| crystal | symmetry | theory | result |
|---|---|---|---|
| TaCoB2 | Pnma | GGA-PBE | ρ 11.34 g/cm^3; E_coh 7.07 eV/atom; density of states at the Fermi level 0.35 per eV per atom |
| Cs4BeP2 | C2/m | r2SCAN+rVV10 | ρ 3.99 g/cm^3; energy relative to competing phases 41 meV per atom; E_coh 2.50 eV/atom |